layer of SiO₂ on top of Si₃N₄, Si atom (bonded to 1 O at 1.65 Å, 2 N at 1.72 to 1.73 Å and 1 Si at 2.30 Å; 1.4 Å from the defect's centre; 1.2 Å into the amorphous Si3N4 from the interface) at an O vacancy (charge 0; 0.2 Å into the amorphous SiO2 from the interface) in a stack
functional: r2SCAN ΔSCF on HSE06 geometries
remark: atoms' shifts narrowly missed their lab check; one small model of the interface; the frozen core made Si's shifts 12% too large in test molecules
core-level Si 2p binding-energy shift (relative to the same atom without the defect): -0.77 eV

pristine Si(100) in the p(2×2) buckled-dimer reconstruction after an uptake of 3.4 H atoms nm⁻², recoil ejection of H from the surface, H knocked outward at 0° to the surface normal, no atom higher, 1 H-Si bond to the substrate, 1.18 nm² supercell at 0 K
functional: RPBE on r2SCAN geometries
remark: the same calculation in r2SCAN missed its lab check on differences between elements' cohesive energies
frozen-atom removal energy (to take neutral H far away with every atom frozen): 3.34 eV

NH-terminated TiN(111) (1 ML of NH on the sites of the next N layer), C atom (in C6H18N3Ti; bonded to 3 H and C; one of 2 alike) of the adsorbed product of the step N-Ti(NEtMe)3* + NH3 → N-Ti(NH2)(NEtMe)2* + HNEtMe (earlier: Ti(NEtMe)4 binds at N-H and loses NEtMe as HNEtMe), surface coverage 1.08 nm⁻²
functional: r2SCAN+rVV10
remark: an idealized termination; the product may have lower forms
bond length C-H: 1.09 Å
bond length C-C: 1.53 Å
height above the adsorbate-free surface's top heavy atom: 4.7 Å

bare monoclinic HfO2(-111), N atom (bonded to 2 C and Hf) of intact adsorbed HfCp(NMe2)3, coverage 0.76 per nm²
functional: HSE06 ΔSCF on r2SCAN+rVV10 geometries
remark: not checked against measurements
core-level N 1s binding-energy shift (relative to N bonded to 2 C and Hf in gaseous HfCp(NMe2)3, a mean over 3 such atoms): -0.42 eV

the reaction RhCp(CO)2* → Rh(CO)2* + (Cp)* on Rh(211) precovered with 11.2 H per nm², 1.78 nm² cell
functional: r2SCAN+rVV10//rev-vdW-DF2
remark: the same calculation in rev-vdW-DF2 missed its lab check on clean surfaces' barriers; an adsorbate's ring lies on the surface, and has nearly left its metal; only an estimate, as no saddle converged; the slab's lower magnetic state isn't used
activation barrier from the adsorbed reactant: 0.76 eV

a Ga vacancy with added 3 H near the interface of amorphous Al2O3 on amorphous InGaZnO4, 2.2 Å into the amorphous InGaZnO4 from interface 1
functional: DFT (r2SCAN)
remark: one site in one model; an unsure charge correction; the passivant doesn't stay bonded at the defect; the defect moves or rebonds away from this site; its depth differs with its charge; not checked against measurements
binding energy (positive if bound) relative to 3 free H atoms (Fermi level at mid-gap of amorphous InGaZnO4): 13.36 eV
binding energy (positive if bound) relative to 3 free H atoms (Fermi level at the CBM of amorphous InGaZnO4): 11.55 eV

In-Ga-Zn oxide (amorphous, 3:1:2 metal atomic ratio), In atom (neighbours O at 2.10, 2.14, 2.17, 2.25 and 2.33 Å; H at 1.90 Å; nearest metal In at 3.05 Å; 1.9 Å from the defect) at interstitial H (charge -1; as H on metal; nearest metals In at 1.9 Å, In at 2.0 Å, Zn at 2.3 Å, Zn at 2.8 Å and In at 3.2 Å)
functional: HSE06 on r2SCAN geometries
remark: such values missed their lab check, which had only other elements; a learned potential made the glass; usually not the lowest form at this charge
quadrupole coupling C_Q of ¹¹⁵In: -185 MHz
field-gradient asymmetry η: 0.86

self-trapped holes (a peroxide at charge +2) in amorphous Ga-Zn oxide (Ga:Zn = 1:2), on atoms a few Å around a VBM O site, original O–Zn distances 1.94, 1.95, 1.99, 2.04 Å, E_F = CBM, perfect-film reference
functional: hybrid DFT (HSE06)
remark: a learned potential made the glass; not checked against measurements, and a related check on crystals missed; a single hole may be bound too weakly; one site in one model
formation energy (charge +1): 2.55 eV

c-indium(III) oxide, pair made of an O self-interstitial and a Ga atom occupying an In lattice site (Oᵢ–Ga_In), S = 1/2 center of charge +1 and roughly C1 symmetry, on the In site coordinated by 6 O at 2.19 Å on average
functional: DD-PBE0 on HSE06 geometries
net spin on all the Ga atoms: -0.01 electrons
net spin on all the In atoms: 0.00 electrons
net spin on all the O atoms: 1.00 electrons

gaseous MgBr(OH), name: bromo(hydroxo)magnesium
functional: binary-encounter-Bethe (BEB) theory on Hartree-Fock orbitals with an ωB97M-V threshold
remark: this method missed its lab check
peak total electron-impact ionization cross section: 8.49 Å²

thermal atomic layer deposition of NiAl from sequential pulses of Ni(Me-amd)2, Al(CH₃)₃ and H₂ on the Al-terminated NiAl(100) surface, doses: 10 Pa for 2 s then 100 Pa for 10 s then 100 Pa for 10 s, with 5 s purges, Me-amd: N,N'-dimethylacetamidinate
functional: a mean-field microkinetic model on optB88-vdW//rev-vdW-DF2 (worse than guessing on published processes)
remark: this model missed its lab check; growth from the precursor alone may be false; the precursor already loosens a ligand as it lands; the model has no sink for the precursor's carbon, so any that stays limits growth; unlimited, CVD-like growth from an endless supply of gas, off the film's composition, with solid C favoured; not yet steady
net Al growth per cycle (100 °C): 0.054 atoms/nm²
net Ni growth per cycle (100 °C): 0.22 atoms/nm²

reconstructed OH-terminated amorphous InGaZnO₄ surface with 5.2 HF/nm² added, recoil ejection of F from the surface, PKA: F with 1 F–Zn bond to the surface, depth from topmost atom: 0.69 Å, E_PKA = 6.383 eV, direction: outward normal, cell: 1.16 nm², temperature: 0 K, one trajectory
functional: r2SCAN molecular dynamics
remark: the fragment may still share charge with the slab where its flight was stopped; a learned potential made the glass
gain in potential energy (at 6.78 fs): 0.44 eV
gain in potential energy (at 13.95 fs): 0.97 eV
gain in potential energy (at 20.32 fs): 1.51 eV
gain in potential energy (at 28.45 fs): 2.17 eV
gain in potential energy (at 37.25 fs): 2.77 eV
gain in potential energy (at 46.25 fs): 3.23 eV

amorphous SiO2 with 1.4 free OH per nm², one impact of a neutral 25 eV Kr atom, incident along the normal, on a line that passes 0.34 Å from O 0.6 Å below the top and 1.46 Å from Si 1.2 Å below the top, slab at 0 K
functional: r2SCAN molecular dynamics
remark: the total energy wasn't well conserved; one trajectory, not a mean; a learned potential made the glass
kinetic energy of the atoms that stay (at the run's end, after 600 fs): 5.42 eV
gain in potential energy (at the run's end, after 600 fs): 2.95 eV
energy carried off by the damping that stands for the surrounding solid (at the run's end, after 600 fs): 17.77 eV

ZnS in the flat-layer P6_3/mmc-type hexagonal structure (planarity imposed), 25% of cation sites occupied by Mg, zero stress, one Zn₃₆Mg₁₂S₄₈ special quasirandom structure (SQS)
functional: r2SCAN+rVV10
remark: not checked against measurements
energy relative to the wurtzite phase: 277.2 meV per formula unit

V_N–H complex near the Si(001)/Si₃N₄ interface, 2.1 angstroms inside the Si₃N₄ (amorphous) from interface 1
functional: DFT (r2SCAN)
remark: one site in one model; a lower state of another sort isn't counted; includes a wider rearrangement of the stack; the defect moves or rebonds away from this site; not checked against measurements
binding energy (positive if bound) relative to interstitial H 4.3 Å into the amorphous Si3N4 (Fermi level at the VBM of Si): 2.15 eV

the reaction Ti(N(CH3)2)2Cl2* → Ti(CH3NCH2)(N(CH3)2)Cl2* + H* on Al-terminated Al3Ti(110) precovered with 7.1 CH3 per nm², 1.4 nm² cell
functional: harmonic transition-state theory on rev-vdW-DF2
remark: this method missed its lab check on clean surfaces' barriers; an adsorbed state may be short-lived; the layer has a lower arrangement that the search missed; the program warned about an electronic state; the search may have missed a lower arrangement of the layer; the layer is metastable; may be too fast, as any rise to the separated fragments isn't counted
log10 of the forward rate constant in s⁻¹ (200 °C): -6.4
log10 of the forward rate constant in s⁻¹ (300 °C): -3.2
log10 of the forward rate constant in s⁻¹ (400 °C): -0.9